Calculated properties

Fm-3m YSb(100) on P-1 HfZrO4(110) [baddeleyite (110)] by r²SCAN+rVV10 (remark: this method failed a lab check: work of separation) -> work of separation per unit area 0.93 J m-2
F-43m InSb(111)A on R3m MoS2(0001) by r²SCAN+rVV10 -> work of separation per unit area 0.33 J m-2, shortest interatomic distance across the interface 3.23 Å